Computed values

TaRh [Pmma]; PBEsol; bulk elastic modulus: 260 GPa
SrScNi2Ga2 [P-3m1], on the lattice of SrScPt2Ga2; PBEsol (remark: doubtful: a control may not isolate what it is meant to, or may not be quite as described); bulk elastic modulus: 50 GPa
Ca5 Pt2 Sn1 [I4/mcm, No. 140]; PBEsol; bulk elastic modulus: 43 GPa
Au2 Ni1 Sn1 [P4/mmm, No. 123]; HSE06; bulk elastic modulus: 120 GPa
Hg1 Se2 Te4 Zn5 [P3m1, No. 156]; PET-MAD-S 1.6 (machine-learned potential); bulk elastic modulus: 49 GPa
Al2 Mg1 O6 Ti1 [P-3m1, No. 164]; SevenNet-0 (machine-learned potential); bulk elastic modulus: 56 GPa
Sn3Ge7Si6 [R3m]; MACE-MPA-0 (machine-learned potential); bulk elastic modulus: 69 GPa
Ca1 Cu4 Sb12 [Im-3, No. 204]; PBEsol; bulk elastic modulus: 65 GPa